{"compound": "dried amorphous SiO2, with strained, exposed Si and 1.4 free OH per nm²", "system": "reaction O-H* + WF6 → O-WF5* + HF (first ligand exchange), computational cell spanning 1.45 nm^2", "method": "HSE06-D3(BJ)//r²SCAN+rVV10", "remark": "r2SCAN+rVV10 missed its lab check on barriers; may bind too strongly, as part of the slab is held; one patch of a glass that a learned potential made", "activation energy from the adsorbed state [eV]": 0.90, "overall Ea (max. rise from any state to a later state, incl. desorption) [eV]": 0.90}